r2SCAN molecular dynamics gives the oxygen recoil atom in ZnGaInO₄ (layered, Ga/Zn-ordered structure, axes b < a < c, bonded to 2 Ga and 2 Zn, 182-atom cell at 0 K, kicked along [0.73 1 0.09], 38° from pointing at a bonded neighbour, on a line that passes 0.5 Å from the O atom 3.2 Å ahead, one trajectory after a recoil of 15.7 eV) (remark: may be off, as a trajectory didn't conserve energy well) a PKA displacement magnitude Δr(t = 313.27 fs) of 2.69 Å and a PKA displacement magnitude Δr(t = 470.76 fs) of 2.83 Å.

r2SCAN molecular dynamics predicts that a recoiling Al atom in AlSb in F-43m (bonded to 4 Sb, 144-atom cell at 0 K, kicked along [0.27 -0.77 1], 48° from pointing at a bonded neighbour, on a line that passes 1.1 Å from the Al atom 4.2 Å ahead, one trajectory after a recoil of 9.95 eV) has a PKA displacement magnitude Δr(t = 3.98 fs) of 0.33 Å, a PKA displacement magnitude Δr(t = 5.34 fs) of 0.45 Å, a PKA displacement magnitude Δr(t = 8.13 fs) of 0.67 Å, a PKA displacement magnitude Δr(t = 11.05 fs) of 0.89 Å, a PKA displacement magnitude Δr(t = 17.32 fs) of 1.33 Å and a PKA displacement magnitude Δr(t = 23.91 fs) of 1.76 Å.